EAM (force field) run on Co3PtPd8Ni4 in R3m (remark: doubtful: the cell and its end members may not have kept one structure) finished: energy of mixing ΔE_mix (reference states: CoPd2Ni and PtPd2Ni, both in space group R3m) = -1.441 meV atom⁻¹
PBEsol run on CoPt3Pd8Ni4 in R3m (remark: doubtful: the cell and its end members may not have kept one structure) finished: energy of mixing ΔE_mix (reference states: CoPd2Ni and PtPd2Ni, both in space group R3m) = 1.784 meV atom⁻¹